DFT results

rock-salt yttrium bismuthide(001) surface, 15.8 Å thick film / r²SCAN+rVV10 (remark: doubtful: it includes the strain energy of another functional's geometry) / surface energy 0.68 J m-2
Cd3Hg2S3Se2 in R3m, (11-20) surface, 4.3 Å film / r²SCAN+D3(BJ)-ATM / electron affinity 3.96 eV
Bi3SbSTe5 in P1, triclinic, neutral v_Te (site 5 of 5), 30-site supercell, all Δμ = 0 relative to the elemental phases / PET-OMat-S+D3(BJ) (machine-learned potential) / defect formation energy 1.42 eV
MgScSe2I in I-4m2, tetragonal / DFT-PBEsol / elastic tensor component C13 40.76 GPa / elastic tensor component C33 90.20 GPa / elastic tensor component C44 10.36 GPa / Poisson's ratio (Voigt–Reuss–Hill average) 0.370 / longitudinal wave velocity of the polycrystalline aggregate 3.857 km s⁻¹ / transverse wave speed cT in a polycrystalline solid 1.751 km s⁻¹
HfSnSi2O8 in I-4m2, Al substituting for Si (site 1 of 2), 1 in 6 / DFT-PBEsol / energy of substitution 2.48 eV
potassium scandium oxide (KScO2) in R-3m, rhombohedral / DFT (LDA) (remark: doubtful: it includes the strain energy of another functional's geometry) / formation energy from the elements -3.13 eV atom⁻¹
sodium aluminum silicide (NaAlSi) in P4/nmm, tetragonal, (100) face, 10.2 Å thick film / DFT-r2SCAN (remark: doubtful: it includes the strain energy of another functional's geometry) / surface energy 0.71 J m-2
InGa2AlAs4 in Pm, Se substituting for As (next to 1 Al, 1 Ga and 2 In), 12.5% Se / DFT-PBEsol / a-axis length 7.098 Å / lattice parameter b 4.077 Å / c 7.158 Å / ⟨d⟩ from the doped site to its 4 NNs 2.619 Å / relative variation of the volume per atom 1.544 %
Hf2Sn2TeS3Se4, 2D sheet / RPBE (remark: doubtful) / electron affinity 5.64 eV
calcium manganese oxide (Ca2Mn3O8) in C2/m, monoclinic, Sb_Mn (site 2 of 2), 1/6 substitution / DFT-PBEsol / a-axis length 10.99 Å / lattice parameter b 5.948 Å / c 4.948 Å / ⟨d⟩ from the doped site to its 6 NNs 2.030 Å / relative variation of the volume per atom 3.235 %
ordered InP0.4As0.6 in Cm, monoclinic, neutral v_As (site 1 of 3), 30-site supercell, all Δμ = 0 relative to the elemental phases / DFT (LDA) (remark: doubtful: it includes the strain energy of another functional's geometry) / defect formation energy 2.45 eV
aluminum oxide in R3m, rhombohedral, P_O (site 2 of 3), 1/21 substitution / MACE-MPA-0 (machine-learned potential) / energy of substitution 8.76 eV